Computed values

GaRuO₄ (P2₁/c)
functional: Boltzmann equation in r²SCAN
remark: without scattering by spins
ratio of largest to smallest principal lattice thermal conductivity at room temperature from the phonon Boltzmann equation at the r²SCAN level: 1.36
κ_lat along the lowest-conductivity axis (T = 300 K, BTE, r²SCAN): 14.96 W m-1 K-1
direction-averaged lattice contribution to the thermal conductivity at room temperature from Boltzmann transport theory at the r2SCAN level: 17.02 W m-1 K-1